Calculated properties

cubic gallium(III) antimonide (F-43m), in shear on (111) along [-1-12], other stresses relaxed
functional: r2SCAN
normal strain ε_n across the shear plane at γ = 21%: 1.7 %
normal strain ε_n across the shear plane at γ = 24.5%: 2.2 %
normal strain ε_n across the shear plane at γ = 26.8%: 2.4 %
normal strain ε_n across the shear plane at γ = 28%: 2.5 %
normal strain ε_n across the shear plane at γ = 29.8%: 2.5 %
normal strain ε_n across the shear plane at γ = 31.5%: 2.4 %

cubic cobalt metal (Fm-3m), in shear on (111) along [1-10], other stresses relaxed
functional: PBEsol
normal strain ε_n across the shear plane at γ = 17.5%: 0.5 %

hexagonal cadmium(II) selenide (P6₃mc), wurtzite structure, in shear on (10-10) along [-12-10], other stresses relaxed
functional: r2SCAN
normal strain ε_n across the shear plane at γ = 1.4%: 0.0 %
normal strain ε_n across the shear plane at γ = 3.5%: 0.1 %
normal strain ε_n across the shear plane at γ = 7%: 0.4 %
normal strain ε_n across the shear plane at γ = 10.5%: 0.8 %
normal strain ε_n across the shear plane at γ = 14%: 1.4 %
normal strain ε_n across the shear plane at γ = 17.5%: 1.9 %

GaAs (F-43m), ordered alloy with Si on 1 of 8 Ga sites, neutral Ga7SiAs8 cell of symmetry F-43m, in shear on (111) along [11-2], other stresses relaxed
functional: r2SCAN
normal strain ε_n across the shear plane at γ = 21%: 0.6 %
normal strain ε_n across the shear plane at γ = 24.5%: 0.4 %
normal strain ε_n across the shear plane at γ = 28%: 0.1 %
normal strain ε_n across the shear plane at γ = 31.5%: -0.2 %
normal strain ε_n across the shear plane at γ = 35%: -0.5 %
normal strain ε_n across the shear plane at γ = 38.5%: -0.9 %